crystal & space group & case & functional & remark & result \\
\hline
tetragonal barium titanium tin oxide (Ba$_{2}$TiSnO$_{6}$) & P4/mmm, No. 123 & -1% isotropic strain within the (001) plane & DFT (PBEsol) & - & a 4.027 Å; length of lattice vector c 8.153 Å; density 6.748 g cm⁻³; average nearest-neighbor distance 2.159 Å; minimum distance from Sn to its nearest neighbors 2.013 Å; maximum first-shell Sn–neighbour separation r$_{max}$ 2.117 Å \\
tetragonal Al$_{4}$AsSb$_{3}$ & I$\bar{4}$2m, No. 121 & -2.4% isotropic strain within the (001) plane & SCAN & - & m$_{h}$* (harmonic average over directions) 0.207 m₀; energy difference ΔE with respect to the unstrained lattice 9.932 meV/atom; half-trace of the in-plane stress tensor (compression negative) -2.447 GPa \\
cubic Fe$_{7}$Co intermetallic & Im$\bar{3}$m, No. 229 & - & DFT (PBE) & - & cell volume per atom 11 Å³/atom \\
orthorhombic TiW intermetallic & Cmmm, No. 65 & +3% uniaxial deformation along [010], cell otherwise fixed & DFT (PBEsol) & without LO-TO splitting & highest-frequency Γ mode without LO–TO splitting 224 cm^-1 \\